Crystal; Space group; System; Theory; Theoretical widest DOS gap near the Fermi level E_F [eV]; Theoretical E_gap (HOMO-LUMO) [eV]; expt.
Na4Br3Cl; #123; neutral interstitial Xe (Xe_i), +1% biaxial strain in the (001) plane, 32-atom supercell; PBEsol; 3.632; 3.632; -
spinel MgIn2O4; Fd-3m; neutral Mg vacancy, 28-atom cell; WC; 1.749; 0.000; -
zinc titanium oxide Zn2TiO4; #95; neutral Zn vacancy (V_Zn) (6-fold site), 28 atoms per supercell; PBEsol; 2.531; 0.000; undoped Zn2TiO4 (cubic inverse spinel, Fd-3m): optical gap 3.56 eV (direct Tauc plot, phase assigned within multiphase powder, diffuse reflectance Tauc plot)
magnesium zinc oxide MgZn4O5; #160; Ga on the Zn site (Ga_Zn) (site 3 of 4), 8.33% Ga substitution; PBE; 0.609; 0.000; Zn0.8Mg0.2O (alloy, wurtzite, P63mc): optical gap 3.75 eV (film, 300 K, nominal composition, Mg fraction 0.1725 by EDX, Tauc plot of absorption)
indium gallium aluminum nitride In4GaAlN6; #156; neutral N vacancy (V_N) (site 6 of 6), 36 atoms per supercell; HSE06; 1.295; 0.000; -
GeSi5; #36; -; GFN1-xTB (tight binding); 0.364; 0.364; -
yttrium scandium indium nitride Y2Sc2InN5; #166; -; TPSS; 0.606; 0.606; -
magnesium titanium oxide MgTiO3; #12; -; RPBE; 2.885; 2.885; MgTiO3 (geikielite, R-3): band gap 3.7 eV